Simulation summary

When a W atom (bonded to 6 Se at 2.52 Å; 3.2 Å into the monolayer WSe2 from the interface) in a stack of h-BN on monolayer WSe2 is calculated with HSE06 on HSE06+D3(BJ) geometries (remark: one small model of the interface), the intrinsic-atomic-orbital (IAO) charge of W (ground state) is 0.32 e.